Calculated properties

* rutile GeO$_{2}$ in P4$_{2}$/mnm, tetragonal, scandium at the germanium position, most stable geometry for each charge state: DD-r²SCAN (remark: not checked against measurements) min eig(P$_{ij}$), elastic dipole tensor, q = -1, E$_{F}$ − E$_{VBM}$ = 0 (positive for expansion) 9.7 eV, intermediate principal double-force moment of the defect (elastic dipole, positive = expansive), charge -1, Fermi level at the top of the valence band 19.5 eV, largest eigenvalue of the defect force-dipole tensor at charge -1, with the Fermi level at the valence band edge (positive when the defect expands the lattice) 19.9 eV
* ordered Hf$_{0.5}$Zr$_{0.5}$O$_{2}$ in Pc, monoclinic, complex formed by yttrium at the zirconium position and fluorine at the oxygen position, ordered alloy, lowest-energy configuration for each charge state: HSE06 hybrid DFT (remark: not checked against measurements) min eig(P$_{ij}$), elastic dipole tensor, q = -2, E$_{F}$ − E$_{VBM}$ = 0 (positive for expansion) 5.9 eV, intermediate principal double-force moment of the defect (elastic dipole, positive = expansive), charge -2, Fermi level at the top of the valence band 14.6 eV, largest eigenvalue of the defect force-dipole tensor at charge -2, with the Fermi level at the valence band edge (positive when the defect expands the lattice) 22.0 eV
* β-Ga$_{2}$O$_{3}$, complex formed by an oxygen-site vacancy and zinc at the gallium position, most stable geometry for each charge state: DD-r²SCAN (remark: not checked against measurements) min eig(P$_{ij}$), elastic dipole tensor, q = +1, E$_{F}$ − E$_{VBM}$ = 0 (positive for expansion) 1.9 eV, intermediate principal double-force moment of the defect (elastic dipole, positive = expansive), charge +1, Fermi level at the top of the valence band 7.4 eV, largest eigenvalue of the defect force-dipole tensor at charge +1, with the Fermi level at the valence band edge (positive when the defect expands the lattice) 7.8 eV
* CaF2 in Fm-3m, Y on Ca's site next to a vacancy of Ca, in its lowest form at each charge: HSEsol (remark: not checked against measurements) min eig(P$_{ij}$), elastic dipole tensor, q = -1, E$_{F}$ − E$_{VBM}$ = 0 (positive for expansion) 5.7 eV, intermediate principal double-force moment of the defect (elastic dipole, positive = expansive), charge -1, Fermi level at the top of the valence band 5.9 eV, largest eigenvalue of the defect force-dipole tensor at charge -1, with the Fermi level at the valence band edge (positive when the defect expands the lattice) 6.3 eV
* hexagonal La$_{2}$O$_{3}$, complex formed by zirconium at the lanthanum position and hafnium at the lanthanum position, most stable geometry for each charge state: DD-r²SCAN (remark: not checked against measurements) lowest eigenvalue of the elastic dipole tensor in charge state 0 (positive for lattice expansion) -17.2 eV, second-largest principal component of the elastic dipole tensor for charge state 0 (positive if the defect expands the lattice) -6.0 eV, maximum eigenvalue of the elastic dipole tensor P$_{ij}$ for q = 0 (positive = expansive) -0.9 eV
* polar orthorhombic HfO$_{2}$ in Pca2$_{1}$, orthorhombic, complex formed by yttrium at the hafnium position and tantalum at the hafnium position, most stable geometry for each charge state: HSE06 hybrid DFT (remark: the supercell may bias an open shell's anisotropy; not checked against measurements) min eig(P$_{ij}$), elastic dipole tensor, q = -1, E$_{F}$ − E$_{VBM}$ = 0 (positive for expansion) 3.8 eV, intermediate principal double-force moment of the defect (elastic dipole, positive = expansive), charge -1, Fermi level at the top of the valence band 9.4 eV, largest eigenvalue of the defect force-dipole tensor at charge -1, with the Fermi level at the valence band edge (positive when the defect expands the lattice) 11.4 eV
* CuAu-type In$_{0.5}$Ga$_{0.5}$As, complex formed by zinc at the gallium position and tellurium at the arsenic position, ordered alloy, lowest-energy configuration for each charge state: HSE06 hybrid DFT (remark: not checked against measurements) lowest eigenvalue of the elastic dipole tensor in charge state 0 (positive for lattice expansion) 4.4 eV, second-largest principal component of the elastic dipole tensor for charge state 0 (positive if the defect expands the lattice) 4.5 eV, maximum eigenvalue of the elastic dipole tensor P$_{ij}$ for q = 0 (positive = expansive) 5.7 eV
* wurtzite GaN in P63mc, Zn on Ga's site next to interstitial F, in its lowest form at each charge: DD-r²SCAN (remark: the pair may not be bound; not checked against measurements) min eig(P$_{ij}$), elastic dipole tensor, q = -2, E$_{F}$ − E$_{VBM}$ = 0 (positive for expansion) 11.9 eV, intermediate principal double-force moment of the defect (elastic dipole, positive = expansive), charge -2, Fermi level at the top of the valence band 13.1 eV, largest eigenvalue of the defect force-dipole tensor at charge -2, with the Fermi level at the valence band edge (positive when the defect expands the lattice) 17.0 eV
* cubic Y2O3 in Ia-3, Zr on Y's site next to a vacancy of Y, in its lowest form at each charge: HSE06 hybrid DFT (remark: not checked against measurements) min eig(P$_{ij}$), elastic dipole tensor, q = -2, E$_{F}$ − E$_{VBM}$ = 0 (positive for expansion) -1.9 eV, intermediate principal double-force moment of the defect (elastic dipole, positive = expansive), charge -2, Fermi level at the top of the valence band 1.7 eV, largest eigenvalue of the defect force-dipole tensor at charge -2, with the Fermi level at the valence band edge (positive when the defect expands the lattice) 10.0 eV
* rock-salt MgO, complex formed by lithium at the magnesium position and lithium at the magnesium position, most stable geometry for each charge state: DD-r²SCAN (remark: the pair may not be bound; not checked against measurements) min eig(P$_{ij}$), elastic dipole tensor, q = -2, E$_{F}$ − E$_{VBM}$ = 0 (positive for expansion) 2.3 eV, intermediate principal double-force moment of the defect (elastic dipole, positive = expansive), charge -2, Fermi level at the top of the valence band 2.7 eV, largest eigenvalue of the defect force-dipole tensor at charge -2, with the Fermi level at the valence band edge (positive when the defect expands the lattice) 2.7 eV
* zinc-blende InP in F-43m, Ni on In's site, in its lowest form at each charge: HSE06 hybrid DFT min eig(P$_{ij}$), elastic dipole tensor, q = -1, E$_{F}$ − E$_{VBM}$ = 0 (positive for expansion) -7.9 eV, intermediate principal double-force moment of the defect (elastic dipole, positive = expansive), charge -1, Fermi level at the top of the valence band -7.9 eV, largest eigenvalue of the defect force-dipole tensor at charge -1, with the Fermi level at the valence band edge (positive when the defect expands the lattice) -4.3 eV
* c-BAs, tantalum interstitial, lowest-energy structure on the migration pathway: r2SCAN meta-GGA (remark: a rival form or path lies close; not checked against measurements) lowest eigenvalue of the elastic dipole tensor in charge state 0 (positive for lattice expansion) 12.9 eV, second-largest principal component of the elastic dipole tensor for charge state 0 (positive if the defect expands the lattice) 12.9 eV, maximum eigenvalue of the elastic dipole tensor P$_{ij}$ for q = 0 (positive = expansive) 36.3 eV
* 4H-SiC, complex formed by a silicon-on-carbon antisite defect and aluminum at the silicon position, most stable geometry for each charge state: HSE06 hybrid DFT (remark: the pair may not be bound; not checked against measurements) min eig(P$_{ij}$), elastic dipole tensor, q = -1, E$_{F}$ − E$_{VBM}$ = 0 (positive for expansion) 26.9 eV, intermediate principal double-force moment of the defect (elastic dipole, positive = expansive), charge -1, Fermi level at the top of the valence band 26.9 eV, largest eigenvalue of the defect force-dipole tensor at charge -1, with the Fermi level at the valence band edge (positive when the defect expands the lattice) 27.1 eV
* B4 ZnO, osmium at the zinc position, most stable geometry for each charge state: HSE06 hybrid DFT (remark: not checked against measurements) min eig(P$_{ij}$), elastic dipole tensor, q = +2, E$_{F}$ − E$_{VBM}$ = 0 (positive for expansion) 7.3 eV, intermediate principal double-force moment of the defect (elastic dipole, positive = expansive), charge +2, Fermi level at the top of the valence band 12.1 eV, largest eigenvalue of the defect force-dipole tensor at charge +2, with the Fermi level at the valence band edge (positive when the defect expands the lattice) 12.1 eV
* alpha-quartz SiO2 in P3221, Ge on Si's site next to a vacancy of Si, in its lowest form at each charge: HSE06 hybrid DFT (remark: depends on the cell's size; the supercell may bias an open shell's anisotropy; not checked against measurements) min eig(P$_{ij}$), elastic dipole tensor, q = -1, E$_{F}$ − E$_{VBM}$ = 0 (positive for expansion) -31.6 eV, intermediate principal double-force moment of the defect (elastic dipole, positive = expansive), charge -1, Fermi level at the top of the valence band -11.9 eV, largest eigenvalue of the defect force-dipole tensor at charge -1, with the Fermi level at the valence band edge (positive when the defect expands the lattice) 7.3 eV
* rhombohedral perovskite LaAlO$_{3}$, nickel at the aluminum position, most stable geometry for each charge state: DD-r²SCAN (remark: rough, as the host's stress is far from linear; the supercell may bias an open shell's anisotropy; not checked against measurements) min eig(P$_{ij}$), elastic dipole tensor, q = -1, E$_{F}$ − E$_{VBM}$ = 0 (positive for expansion) 8.8 eV, intermediate principal double-force moment of the defect (elastic dipole, positive = expansive), charge -1, Fermi level at the top of the valence band 10.2 eV, largest eigenvalue of the defect force-dipole tensor at charge -1, with the Fermi level at the valence band edge (positive when the defect expands the lattice) 10.2 eV